DFT results

TiN [Pm-3m, No. 221] / PET-OMAD-S (machine-learned potential) (remark: without LO-TO splitting) / highest Γ-point phonon frequency: 465 cm^-1
ZrTiAg [I4mm, No. 107], -2% [100] uniaxial strain / DFT (r2SCAN) (remark: without LO-TO splitting) / highest Γ-point phonon frequency: 248 cm^-1
Zr3Ga [Pm-3n, No. 223] / SG4 (remark: without LO-TO splitting) / highest Γ-point phonon frequency: 251 cm^-1
ScAsO4 [Cmmm, No. 65] / DFT (r2SCAN) (remark: without LO-TO splitting) / highest Γ-point phonon frequency: 809 cm^-1
AgMnO2 [C2/m, No. 12] / MACE-MPA-0 (machine-learned potential) (remark: not the ground state; without LO-TO splitting) / highest Γ-point phonon frequency: 569 cm^-1
HfZr3O8 [P2/m, No. 10] / PET-OMat-S (machine-learned potential) (remark: without LO-TO splitting) / highest Γ-point phonon frequency: 754 cm^-1
HfCrSi2C4 [P3m1, No. 156] / hybrid DFT (HSE06) (remark: without LO-TO splitting) / highest Γ-point phonon frequency: 880 cm^-1
CaCdOSe [P63mc, No. 186] / r2SCAN+D4 (remark: without LO-TO splitting) / highest Γ-point phonon frequency: 545 cm^-1
LiScRhAs [F-43m, No. 216] / DFT (PBEsol) (remark: without LO-TO splitting) / highest Γ-point phonon frequency: 387 cm^-1
LiInSSe [I212121] / SevenNet-0 (machine-learned potential) (remark: without LO-TO splitting) / highest Γ-point phonon frequency: 289 cm^-1
chalcopyrite MgSiP2 [I-42d, No. 122], -1% [110] uniaxial strain / DFT (PBEsol) (remark: without LO-TO splitting) / highest Γ-point phonon frequency: 480 cm^-1
HgZn3Se2Te2 [P3m1], -1.5% uniaxial strain along [11-20] / SevenNet-0+D3(BJ) (machine-learned potential) (remark: without LO-TO splitting) / highest Γ-point phonon frequency: 205 cm^-1
Ti4RuPd [P4/mmm, No. 123], -3% (001) biaxial strain / HISS (remark: without LO-TO splitting) / highest Γ-point phonon frequency: 358 cm^-1
Sr4Au2N [I4/mmm, No. 139] / DFT (PBEsol) (remark: without LO-TO splitting) / highest Γ-point phonon frequency: 299 cm^-1
Zr2SnS5Se [P3m1, No. 156], external pressure of 3 GPa / rVV10 (remark: without LO-TO splitting) / highest Γ-point phonon frequency: 344 cm^-1
CsNaPH [P3m1, No. 156] / DFT (PBEsol) (remark: without LO-TO splitting) / highest Γ-point phonon frequency: 2161 cm^-1